Calculated properties

The (100) surface of ZnSO4 (I-4) (10.0 Å film) was studied in PBE, where its electron affinity (EA) equals 4.0 eV. A neutral Y interstitial in YLuTa2O8 (C2) (24-atom cell, from the pure elements) was studied in SevenNet-0 (machine-learned potential), where its formation enthalpy equals 3.8 eV. CrNbO4(100) surface (I-4m2) (3.9 Å film) was studied in AM05, where its highest spin moment of any atom equals 2.685 μB. MnFeCoNi5 (P4/mmm) was studied in PBEsol, where its a-axis length equals 3.485 Å and its c-axis length equals 7.049 Å. Cu3Sn2Bi (P-3m1) was studied in PET-OMat-S (machine-learned potential), where its c44 equals 33.01 GPa and its Poisson's ratio from the Hill-averaged bulk and shear moduli equals 0.333. GaSb-I(110) surface (13.2 Å film) was studied in PBE, where its electron affinity (EA) equals 4.1 eV. When the (110) surface of GaSb (F-43m) is measured, the electron affinity is 4.06 eV (single crystal, (110) face, photoelectric threshold minus gap). wolframite InTaO4(001) surface (7.8 Å film) was studied in HSE06@PBE, where its computed Eg^dir equals 4.335 eV. Si substituting for As (site 2 of 3) in W2As3 (C2/m) (5.56% Si) was studied in TPSS, where its DOS near EF (about ±0.4 eV) equals 0.404 states/eV per atom. A 2D sheet of MoWSeTe3 was studied in PBEsol, where its a-axis length equals 3.384 Å, its b equals 6.099 Å, its mean nearest-neighbor separation equals 2.666 Å, its thickness between the outermost atoms equals 4.141 Å, its mean nearest-neighbour (NN) distance of tungsten for a coordination number of 8 equals 2.744 Å and its mean nearest-neighbour (NN) distance of molybdenum for a coordination number of 8 equals 2.717 Å. Co2Cu2Al(110) surface (Imm2) (4.1 Å film) was studied in LDA, where its DOS near EF (about ±0.2 eV) equals 0.849 states/eV per atom, its spin polarisation near the Fermi level equals -48.66 % and its highest spin moment of any atom equals 1.525 μB. Within EAM (force field), PdPt3(111) surface (Pm-3m) (4.6 Å film) is found to have a surface formation energy of 2.0 J/m^2. HfSnO4 (P2_1/c) was studied in r²SCAN, where its formation energy from the elements equals -2.9 eV per atom. A neutral Ge vacancy (site 4 of 5) in ordered Ge0.3125Si0.6875 (Pm) (32-atom cell, Si-rich) was studied in PET-OMat-S (machine-learned potential), where its formation enthalpy equals 3.4 eV. Within PBEsol, W2Re(001) surface (Fmmm) (13.2 Å film) is found to have a total density of states (TDOS) at EF of 0.904 states/eV per atom. A Sb-for-As substitution in CeMg2Si2-type BaPd2As2 (12.5% Sb) was studied in PBEsol, where its DOS near EF (about ±0.4 eV) equals 0.517 states/eV per atom. Within r²SCAN, hcp Hf(10-10) surface (13.7 Å film) is found to have an electron work function of 3.9 eV. Experiment gives Hf (P63/mmc) a work function of 3.53 eV (thermionic). A 2D sheet of GeCrTe3 (R-3) (2 layers) was studied in rev-vdW-DF2, where its magnetization M equals 0.6 μB per atom. Within PBE, NiFe(11-20) surface (P-6m2) (6.2 Å film) is found to have an electron work function of 3.7 eV. Within PBE, a Cl-for-Te substitution in a sheet of HfSTe (1 in 12) (remark: doubtful) is found to have an electron work function of 4.8 eV. Within PBE, Cd3SSeTe(010) surface (Imm2) (4.4 Å film) is found to have a surface formation energy of 0.2 J/m^2. An Au-for-Pt substitution in PtPdSi (I-4m2) (1 in 8) was studied in vdW-DF-cx, where its DOS near EF (about ±0.4 eV) equals 0.422 states/eV per atom. Within PBE, In2AlP3 (P-3m1) is found to have a DOS near EF (about ±0.4 eV) of 0.423 states/eV per atom. Neutral Cu in an interstitial position in Ge11Si (P3m1) (36-atom cell) was studied in PBEsol, where its largest host-atom relaxation distance equals 0.062 Å. Within SevenNet-l3i5 (machine-learned potential), Mn3FeCo4P4 (Pm) is found to have an average volume per atom of 11 Å3/atom. Within AM05, Ti8C3N (C222) (remark: doubtful: it includes the strain energy of another functional's geometry) is found to have a formation energy from the elements of -0.9 eV per atom. B2GaAl2P5 (R3m) was studied in PBEsol, where its effective mass of electrons equals 0.37 m₀. In4Ga2Al3Sb3As6 (Cm) was studied in r²SCAN (remark: doubtful: it includes the strain energy of another functional's geometry), where its formation energy from the elements equals -0.3 eV per atom. Within optB88-vdW, a Se-for-S substitution in IrSbS (Pmn2_1) (1 in 8) (remark: doubtful: it includes the strain energy of another functional's geometry) is found to have a substitution energy E_sub of 0.4 eV. ScFeCl6 (R3) was studied in HSEsol, where its computed band gap equals 2.9 eV. In3AlN4 (Cm) was studied in SevenNet-l3i5 (machine-learned potential), where its average volume per atom equals 15 Å3/atom. A (010) film of FeCoB2 (about 8 Å thick (on the ordered crystal's own axes), with Ni for the outermost Fe) was studied in PBEsol, where its mean nearest-neighbor separation equals 1.906 Å, its thickness between the outermost atoms equals 6.604 Å and its distance from a substituted site to the nearest host atom in the film equals 1.999 Å. Within PBEsol, the (110) surface of NaTlGeF6 (F-43m) (8.8 Å film) is found to have an ionization potential (IP) of 7.5 eV.